Calculated properties

PdAuSn4 [P4/mmm] | r2SCAN | heat of formation: -0.18 eV/atom
CaFe$_{2}$(SeO$_{3}$)$_{4}$ [P1] | r2SCAN+U | heat of formation: -1.44 eV/atom
Tm$_{2}$(C$_{2}$O$_{4}$)$_{3}$·6H$_{2}$O [P$\bar{1}$] | r2SCAN+rVV10 | heat of formation: -1.56 eV/atom
AgTcCl$_{6}$ [C2/m] | r2SCAN+rVV10 | heat of formation: -0.85 eV/atom
Ca2LaInTe4 [P2/m] | r2SCAN+rVV10 | heat of formation: -1.53 eV/atom
Pd$_{8}$SnBi$_{2}$ [C2/m] | r2SCAN | heat of formation: -0.32 eV/atom
K$_{2}$Ti$_{8}$O$_{17}$ [C2/m] | r2SCAN | heat of formation: -3.21 eV/atom
InTaI6 [C2/m] | r2SCAN+rVV10 | heat of formation: -0.50 eV/atom
Ca$_{2}$CrNbO$_{6}$ [I4/m] | r2SCAN+U | heat of formation: -3.10 eV/atom
Li$_{3}$Fe$_{3}$O$_{8}$ [C2/m] | r2SCAN+U | heat of formation: -1.57 eV/atom
K$_{3}$Cu$_{3}$P$_{2}$ [R$\bar{3}$m] | r2SCAN | heat of formation: -0.42 eV/atom
Ti$_{2}$IrPtCu$_{2}$Al$_{2}$ [P$\bar{4}$m2] | r2SCAN | heat of formation: -0.75 eV/atom
YSc2MgN [P4/mmm] | r2SCAN | heat of formation: -0.86 eV/atom
Fr3PbHg2F9 [P-3m1] | r2SCAN | heat of formation: -2.34 eV/atom
Ti$_{3}$Si [P6$_{3}$/mmc] | r2SCAN | heat of formation: -0.48 eV/atom
Rb2NpNb3O12 [R-3m] | r2SCAN | heat of formation: -2.73 eV/atom
Nb2MoPd [P4/mmm] | r2SCAN | heat of formation: -0.15 eV/atom
Ta$_{2}$VMn$_{3}$ [P4/mmm] | r2SCAN | heat of formation: -0.09 eV/atom
CuNi$_{2}$TeO$_{6}$ [P1] | r2SCAN+U | heat of formation: -1.14 eV/atom
ScMgCu$_{4}$Al$_{2}$ [P4/mmm] | r2SCAN | heat of formation: -0.29 eV/atom
LaTa6Sn6 [P6/mmm] | r2SCAN | heat of formation: -0.23 eV/atom
LiReBr$_{6}$ [C2/m] | r2SCAN+rVV10 | heat of formation: -0.67 eV/atom
Rb3PrNd2S6 [C2/m] | r2SCAN+rVV10 | heat of formation: -2.13 eV/atom
ScRu$_{2}$In [Cm] | r2SCAN | heat of formation: -0.30 eV/atom
TiSnCl$_{6}$ [C2/m] | r2SCAN+rVV10 | heat of formation: -1.60 eV/atom
Pd$_{3}$Ge [Immm] | r2SCAN | heat of formation: -0.35 eV/atom
NaGaTeSe [Cc] | r2SCAN+rVV10 | heat of formation: -0.84 eV/atom
BaErF$_{5}$ [C2/c] | r2SCAN | heat of formation: -4.42 eV/atom
SrBiAuTe3 [P21/m] | r2SCAN+rVV10 | heat of formation: -0.73 eV/atom
Ti$_{3}$VIn$_{2}$N$_{2}$ [P3m1] | r2SCAN | heat of formation: -1.09 eV/atom
Cs₂O₁₂Te₃U [No. 166] | r2SCAN | heat of formation: -1.79 eV/atom
CaAgGa3 [I4mm] | r2SCAN | heat of formation: -0.38 eV/atom